* amorphous In-Ga-O with In:Ga = 1:1, Ga atom (bonded to 5 O; 3.00 Å from the defect) at an O vacancy with one H 2.6 Å away (charge -1; as H on metal; the missing O was bonded to 2 In and 1 Ga; the metals nearest to the vacant site are Ga at 1.6 Å, In at 1.9 Å, In at 2.0 Å, Ga at 3.6 Å and In at 3.7 Å): LAK on r2SCAN geometries (remark: such values missed their lab check; a learned potential made the glass; metals trap two of the electrons, and in HSE06 such forms are almost never as stable as charge +1) quadrupole interaction constant C_Q of the ⁷¹Ga nucleus 10.7 MHz
* amorphous Ga-Zn-O with Ga:Zn = 5:1, Ga atom (bonded to 4 O; 2.93 Å from the defect) at an O vacancy (charge 0; the missing O was bonded to 3 Ga; nearest metals Ga at 1.5 Å, Ga at 1.7 Å, Ga at 2.9 Å, Ga at 3.0 Å and Zn at 3.5 Å): r2SCAN (remark: such values missed their lab check; a learned potential made the glass) quadrupole interaction constant C_Q of the ⁷¹Ga nucleus 8.9 MHz, EFG asymmetry parameter η 0.57
* amorphous Ga-Zn-O with Ga:Zn = 2:1, Ga atom (bonded to 4 O; 2.53 Å from the defect) at interstitial H (charge -1; as H on metal; nearest metals Ga at 1.6 Å, Ga at 2.0 Å, Ga at 2.5 Å, Ga at 3.1 Å and Zn at 3.4 Å): r2SCAN (remark: such values missed their lab check; a learned potential made the glass; usually not the lowest form at this charge; the sign means little, as η is near 1) quadrupole interaction constant C_Q of the ⁷¹Ga nucleus 13.0 MHz, EFG asymmetry parameter η 0.96
* a-InGaZnO (In:Ga:Zn = 3:2:1), Ga atom (bonded to 4 O; 3.27 Å from the defect) at an O vacancy with one H 2.8 Å away (charge -1; as H on metal; the missing O was bonded to 4 In; the metals nearest to the vacant site are In at 1.7 Å, In at 2.0 Å, In at 2.2 Å, In at 2.4 Å and Ga at 3.4 Å): LAK on r2SCAN geometries (remark: such values missed their lab check; a learned potential made the glass; it may ionize in a larger cell; metals trap two of the electrons, and in HSE06 such forms are almost never as stable as charge +1) quadrupole interaction constant C_Q of the ⁷¹Ga nucleus 11.8 MHz
* amorphous In-Ga-O with In:Ga = 1:5, Ga atom (bonded to 5 O; 3.74 Å from the defect) at interstitial H (charge -1; as a hydroxyl; nearest metals Ga at 2.6 Å, In at 2.7 Å, Ga at 2.8 Å, Ga at 2.9 Å and Ga at 3.2 Å): HSE06 on r2SCAN geometries (remark: such values missed their lab check; a learned potential made the glass; metals trap two of the electrons, and in HSE06 such forms are almost never as stable as charge +1; includes a lasting rearrangement of the glass) quadrupole interaction constant C_Q of the ⁷¹Ga nucleus 16.3 MHz
* amorphous Ga-Zn-O with Ga:Zn = 1:1, Ga atom (bonded to 4 O; 3.19 Å from the defect) at an O vacancy holding one H (charge +1; as H on metal; the missing O was bonded to 2 Ga and 1 Zn; nearest metals Ga at 1.8 Å, Zn at 2.1 Å, Ga at 2.8 Å, Zn at 2.9 Å and Ga at 3.2 Å): LAK on r2SCAN geometries (remark: such values missed their lab check; a learned potential made the glass) quadrupole interaction constant C_Q of the ⁷¹Ga nucleus 14.2 MHz
* amorphous In-Ga-O with In:Ga = 1:2, Ga atom (bonded to 5 O; 3.50 Å from the defect) at an O vacancy (charge +2; the missing O was bonded to 3 Ga; nearest metals Ga at 1.9 Å, Ga at 2.2 Å, Ga at 2.6 Å, In at 2.8 Å and Ga at 3.1 Å): r2SCAN (remark: such values missed their lab check; a learned potential made the glass; includes a lasting rearrangement of the glass) quadrupole interaction constant C_Q of the ⁷¹Ga nucleus 16.5 MHz, EFG asymmetry parameter η 0.58
* a-InGaZnO (In:Ga:Zn = 2:3:1), Ga atom (bonded to 4 O; 2.29 Å from the defect) at interstitial H (charge -1; as a hydroxyl; nearest metals Ga at 2.3 Å, Ga at 2.3 Å, Ga at 2.7 Å, In at 2.8 Å and In at 2.9 Å): HSE06 on r2SCAN geometries (remark: such values missed their lab check; a learned potential made the glass; metals trap two of the electrons, and in HSE06 such forms are almost never as stable as charge +1) quadrupole interaction constant C_Q of the ⁷¹Ga nucleus 18.8 MHz
* a-InGaZnO$_{4}$ (cooling rate 3 K/ps), Ga atom (bonded to 5 O at 1.85 to 2.03 Å) (the higher in coupling of 2 such), defect-free, quenched sample 6: r2SCAN (remark: such values missed their lab check; a learned potential made the glass; the sign means little, as η is near 1) quadrupole interaction constant C_Q of the ⁷¹Ga nucleus -16.1 MHz, EFG asymmetry parameter η 0.98
* a-InGaZnO (In:Ga:Zn = 1:4:1), Ga atom (bonded to 4 O at 1.78 to 1.93 Å), defect-free, quenched sample 5: r2SCAN (remark: such values missed their lab check; a learned potential made the glass) quadrupole interaction constant C_Q of the ⁷¹Ga nucleus -23.9 MHz, EFG asymmetry parameter η 0.51
* a-InGaZnO (In:Ga:Zn = 1:3:2), Ga atom (bonded to 4 O; 3.47 Å from the defect) at interstitial H (charge +1; as a hydroxyl; nearest metals Ga at 2.4 Å, Zn at 2.6 Å, In at 3.0 Å, Ga at 3.1 Å and Zn at 3.3 Å): r2SCAN (remark: such values missed their lab check; a learned potential made the glass; the sign means little, as η is near 1) quadrupole interaction constant C_Q of the ⁷¹Ga nucleus 12.2 MHz, EFG asymmetry parameter η 0.96
* amorphous In-Ga-Zn oxide (In:Ga:Zn = 1:1:4), Ga atom (bonded to 4 O; 3.17 Å from the defect) at an O vacancy (charge +2; the missing O was bonded to 1 In, 1 Ga and 2 Zn; nearest metals Zn at 2.6 Å, In at 2.6 Å, Ga at 2.7 Å, Zn at 2.8 Å and Ga at 3.2 Å): LAK on r2SCAN geometries (remark: such values missed their lab check; a learned potential made the glass) quadrupole interaction constant C_Q of the ⁷¹Ga nucleus 17.2 MHz
* a-InGaZnO (In:Ga:Zn = 2:1:3), Ga atom (bonded to 5 O; 2.60 Å from the defect) at interstitial H (charge +1; as a hydroxyl; nearest metals In at 2.5 Å, In at 2.6 Å, Ga at 2.6 Å, Zn at 2.7 Å and In at 2.7 Å): LAK on r2SCAN geometries (remark: such values missed their lab check; a learned potential made the glass) quadrupole interaction constant C_Q of the ⁷¹Ga nucleus -16.1 MHz
* amorphous Ga-Zn-O with Ga:Zn = 1:5, Ga atom (bonded to 4 O at 1.80 to 1.89 Å) (the higher in coupling of 2 such), defect-free, quenched sample 3: r2SCAN (remark: such values missed their lab check; a learned potential made the glass) quadrupole interaction constant C_Q of the ⁷¹Ga nucleus 10.8 MHz, EFG asymmetry parameter η 0.33
* amorphous In-Ga-O with In:Ga = 3:1, Ga atom (bonded to 4 O; 3.00 Å from the defect) at interstitial H (charge +1; as a hydroxyl; nearest metals Ga at 2.5 Å, In at 2.5 Å, Ga at 2.7 Å, In at 2.7 Å and Ga at 3.0 Å): HSE06 on r2SCAN geometries (remark: such values missed their lab check; a learned potential made the glass; includes a lasting rearrangement of the glass) quadrupole interaction constant C_Q of the ⁷¹Ga nucleus 12.5 MHz
* amorphous In-Ga-Zn oxide (In:Ga:Zn = 1:1:2), Ga atom (bonded to 4 O at 1.80 to 1.89 Å) (the 2nd highest in coupling of 3 such), defect-free, quenched sample 8: HSE06 on r2SCAN geometries (remark: such values missed their lab check; a learned potential made the glass) quadrupole interaction constant C_Q of the ⁷¹Ga nucleus -9.4 MHz
* amorphous Ga-Zn-O with Ga:Zn = 1:2, Ga atom (with a share of the trapped electrons; neighbours O at 1.84, 1.88 and 2.14 Å; nearest metal Ga at 2.56 Å; 1.49 Å from the defect) at an O vacancy holding one H (charge -1; as H on metal; the missing O was bonded to 3 Ga; nearest metals Ga at 1.5 Å, Ga at 1.9 Å, Ga at 2.0 Å, Zn at 2.5 Å and Zn at 3.4 Å): HSE06 on r2SCAN geometries (remark: such values missed their lab check; a learned potential made the glass; it may ionize in a larger cell; metals trap two of the electrons, and in HSE06 such forms are almost never as stable as charge +1) quadrupole interaction constant C_Q of the ⁷¹Ga nucleus 38.5 MHz, EFG asymmetry parameter η 0.60
* a-InGaZnO (In:Ga:Zn = 2:1:2), Ga atom (bonded to 4 O; 3.36 Å from the defect) at an O vacancy with one H 2.2 Å away (charge -1; as H on metal; the missing O was bonded to 3 In and 1 Ga; the metals nearest to the vacant site are Ga at 1.6 Å, In at 2.2 Å, In at 2.5 Å, In at 2.5 Å and Ga at 3.4 Å): HSE06 on r2SCAN geometries (remark: such values missed their lab check; a learned potential made the glass; it may ionize in a larger cell; metals trap two of the electrons, and in HSE06 such forms are almost never as stable as charge +1) quadrupole interaction constant C_Q of the ⁷¹Ga nucleus 16.2 MHz
* Ga$_{2}$O$_{3}$ in the amorphous state, Ga atom (bonded to 5 O; 2.88 Å from the defect) at interstitial H (charge -1; as H on metal; nearest metals Ga at 1.6 Å, Ga at 1.9 Å, Ga at 2.9 Å, Ga at 3.0 Å and Ga at 3.4 Å): LAK on r2SCAN geometries (remark: such values missed their lab check; a learned potential made the glass; usually not the lowest form at this charge; includes a lasting rearrangement of the glass) quadrupole interaction constant C_Q of the ⁷¹Ga nucleus -10.0 MHz
* amorphous In-Ga-O with In:Ga = 2:1, Ga atom (neighbours O at 1.87, 1.89, 1.90 and 1.93 Å; H at 1.86 Å; nearest metal In at 3.12 Å; 1.86 Å from the defect) at an O vacancy holding one H (charge -1; as H on metal; the missing O was bonded to 2 In and 1 Ga; nearest metals Ga at 1.9 Å, In at 2.1 Å, In at 2.3 Å, In at 3.2 Å and Ga at 3.3 Å): HSE06 on r2SCAN geometries (remark: such values missed their lab check; a learned potential made the glass; metals trap two of the electrons, and in HSE06 such forms are almost never as stable as charge +1; the sign means little, as η is near 1) quadrupole interaction constant C_Q of the ⁷¹Ga nucleus 10.2 MHz, EFG asymmetry parameter η 0.98